1. InGaZnO4 in a low-density amorphous state at 5.53 g/cm³, Zn atom (bonded to 4 O; 3.51 Å from the defect) at an O vacancy (charge 0; the missing O was bonded to 2 In and 1 Zn; nearest metals In at 1.6 Å, In at 1.9 Å, Zn at 3.4 Å, Zn at 3.4 Å and Zn at 3.5 Å): r²SCAN (remark: such values missed their lab check; a learned potential made the glass) ⁶⁷Zn C_Q -12.2 MHz, quadrupole asymmetry parameter η 0.20